| compound | symmetry | method | DOS near E_F (about ±0.4 eV) [states/eV per atom] | spin polarization around the Fermi energy [%] | largest local spin magnetic moment μ_spin [μB] |
|---|---|---|---|---|---|
| TiRuO4 | #12 | vdW-DF2 | 0.477 | -44.04 | 1.322 |